[DFT-r2SCAN] Ba2Ta2O7 (space group #63): second-order elastic constant C11 = 324 GPa, second-order elastic constant C12 = 44.2 GPa, second-order elastic constant C13 = 120 GPa, second-order elastic constant C22 = 115 GPa, second-order elastic constant C23 = 48.5 GPa, second-order elastic constant C33 = 245 GPa
[r²SCAN+rVV10] BaSrCuS3 (space group #63): second-order elastic constant C44 = 2.9 GPa, second-order elastic constant C55 = 26.4 GPa, second-order elastic constant C66 = 30.1 GPa